{"formula": "zircon (ZrSiO4)", "case": "point defect Sc_Si", "xc": "hybrid DFT (HSE06)", "remark": "this charge state isn't settled", "Sc–O nearest-neighbour bond length for charge +3 [Å]": 1.89, "off-center displacement of Sc (charge state +3) [Å]": 1.72, "Sc–O nearest-neighbour bond length for charge +2 [Å]": 1.89, "off-center displacement of Sc (charge state +2) [Å]": 1.41, "Sc–O nearest-neighbour bond length for charge -1 [Å]": 1.89, "off-center displacement of Sc (charge state -1) [Å]": 0.00}